OSiO/Mo(321) was studied in RPBE//rev-vdW-DF2 (remark: the same calculation in rev-vdW-DF2 missed its lab check), where its formation energy E$_f$ with respect to gaseous H$_2$O, SiH$_4$ and H$_2$ equals -3.13 eV.
polar orthorhombic (Pca21) ZrO$_2$ with Mg on 3.12% of the cation sites and compensating vacancies on 1.56% of the O sites ((001) film, -1% biaxial strain, Zr$_{31}$MgO$_{63}$ SQS cell, single domain, axis 1 = long axis, axis 3 ∥ P (fluorite reference)) was studied in r²SCAN+rVV10 (remark: not checked against measurements), where its d$_{33}$,f along the film normal equals -2.87 pm/V.
Within r²SCAN molecular dynamics, a recoiling C atom in C (Fd-3m) (bonded to 4 C, 184-atom cell at 0 K, kicked about 3° off [111], 3° from pointing at a bonded neighbour, on a line that passes 0.1 Å from the C atom 1.5 Å ahead, one trajectory after a recoil of 35.7 eV) is found to have a number of surviving C vacancies of 1, a number of displaced atoms remaining (interstitial, off-site or antisite) of 2, a number of replacement atoms (excluding antisites) of 0.00 and a final PKA displacement of 0.1 Å.
Within r²SCAN, La-substituted wurtzite GaN (8.33% cation-site substitution) (ε = -1% (biaxial), (0001) film, Ga$_{44}$La$_4$N$_{48}$ SQS supercell, collective wurtzite-to-wurtzite inversion via the layered-hexagonal geometry) (remark: not checked against measurements) is found to have a polarisation switching barrier of 515.1 meV per formula unit, a ΔE(reversed − initial), same dopant site occupancy of 1.0 meV per formula unit and a c-axis spontaneous polarization, half the polarization change on switching of 129.9 μC/cm².
Zn$_{\mathrm{i}}$ migration in bixbyite In$_2$O$_3$ (path: the lowest for long-range travel, charge +2) was studied in HSE06 (remark: not checked against measurements), where its migration barrier E$_m$ equals 0.45 eV, its activation volume for migration (positive when the barrier increases with pressure) equals 5.6 Å3, its rate of change of the diffusion barrier with equibiaxial tensile strain in the (001) plane, lowest value over orientations equals -101 meV/%, its dE_m/dε for in-plane biaxial strain, (001) plane (ε > 0 in tension, max. over orientations) equals -23 meV/%, its minimum strain derivative of the migration barrier over orientations, uniaxial stress along [110] (tensile strain positive) equals -82 meV/% and its upper limit over orientations of the slope of hopping barrier versus tensile strain, uniaxial loading along [110] equals 51 meV/%.
Within PBEsol, ZrB2 (P6/mmm) (AlB2-type structure, in shear on (0001) along [1-100], other stresses relaxed) is found to have a true (Cauchy) shear stress when sheared by 21% of 41.5 GPa.
Within LAK on r²SCAN geometries, an In atom (with a share of the trapped electrons; neighbours O at 2.04, 2.06, 2.08 and 2.13 Å; nearest metal In at 3.02 Å; 2.73 Å from the defect) at an O vacancy (charge 0; the missing O was bonded to 3 In and 1 Zn; nearest metals In at 1.8 Å, Zn at 2.4 Å, In at 2.6 Å, In at 2.7 Å and In at 3.0 Å) in amorphous indium-zinc oxide (5:1 In:Zn) (remark: such values missed their lab check, which had only other elements; a learned potential made the glass; it may ionize in a larger cell; the sign means little, as η is near 1) is found to have a ¹¹⁵In nuclear quadrupole coupling constant (C_Q) of 336 MHz and a quadrupolar asymmetry parameter η$_Q$ of 0.89.
the reaction TiHCpCl2* → TiCpCl2* + H* on Al-terminated γ-TiAl(110) was studied in r²SCAN+rVV10//rev-vdW-DF2 (remark: this method puts whole depositions too far uphill; the energy of spin polarization is rev-vdW-DF2's; the slab's lower magnetic state isn't used), where its Δ$_r$E for separately adsorbed species equals -0.26 eV.
A fluorine-on-arsenic substitution in zinc-blende GaAs (No. 216) (1E20 defects/cm3 of charge +2, F relaxes away from the ideal site, phonon scattering by carriers not included) was studied in r²SCAN + T-matrix and Boltzmann transport (remark: this method missed its lab check on dopants that give free carriers; the defect's scattering is probably a little low), where its lattice thermal conductivity κ$_L$ at 300 K including only the force-constant perturbation of the defect equals 17.0 W m-1 K-1.
a free pair of neutral oxygen and gallium atoms (lowest electronic state found, classical scattering, repulsive part of the potential, vs. center-of-mass energy) was studied in scalar-relativistic MP2 (remark: not checked against measurements), where its σ$_{MT}$(E = 100 eV) equals 2.34 Å², its σ$_{MT}$(E = 300 eV) equals 1.34 Å² and its σ$_{MT}$(E = 1000 eV) equals 0.636 Å².
Decohesion at a (0001) layer of arsenic atoms substituting for cobalt in Co (No. 194) (As coverage 4.78 atoms nm⁻² or 1 per 4 primitive 1×1 cells, no net cell charge, cleavage through a 1.98 Å interlayer gap) was studied in r²SCAN+rVV10 on rescaled PBEsol geometries (remark: the same calculation in PBEsol missed its lab check), where its E$_{seg}$ per As atom (bulk → relaxed cleavage surface, negative values weaken cohesion) equals -1.56 eV and its relative change in relaxed W$_{sep}$ vs. the pure crystal equals -23.3 %.
Within RPBE//r²SCAN+rVV10, the reaction Sb (adatom) + Ge (top layer) → Sb (top layer) + Ge (adatom) (an adatom's exchange into the top layer) on clean Si(001)-(2×1) capped with a single atomic layer of Ge (2.36 nm² surface cell) (remark: not checked against measurements) is found to have an activation energy of 0.75 eV and an activation energy of the reverse reaction of 0.86 eV.
layered hexagonal GaN alloyed with Ca and Zr (12.5% and 12.5% of the cation sublattice, respectively), flat layers imposed (no applied stress, one SQS realization with cell contents Ga$_{36}$Ca$_6$Zr$_6$N$_{48}$) was studied in r²SCAN+rVV10 (remark: not checked against measurements), where its energy difference from the wurtzite phase, E − E$_{wurtzite}$ equals 277.1 meV per formula unit.
Within r²SCAN, Ge-doped GaAs (F-43m, 3.4×10²⁰ cm⁻³, 1.56% of As sites substituted) (neutral dopants in a periodic supercell, undoped r2SCAN lattice parameters, without SOC) (remark: not checked against measurements) is found to have a depth of the Fermi level below the VBM (pristine host, same hole density, compensating jellium) of 0.143 eV.
Within r²SCAN+rVV10, a surface O atom (bonded to 3 Ti; 3.5 Å below the surface's top heavy atom) of hydroxylated anatase TiO$_2$(001) slab with 4.7 terminally bound OH per nm² of surface (remark: the real surface's full reconstruction is left out) is found to have a d$_{min}$(O–Ti) of 1.93 Å and a largest bonded O–Ti distance of 2.03 Å.
Within rev-vdW-DF2, Ir(CF$_3$C(O)CC(CF$_3$)O)(CO)$_2$(ads) on Ir(111) (remark: this method missed its lab check) is found to have a formation energy w.r.t. Ir(s) + CH$_4$(g) + H$_2$O(g) + HF(g) + H$_2$(g) of 11.72 eV.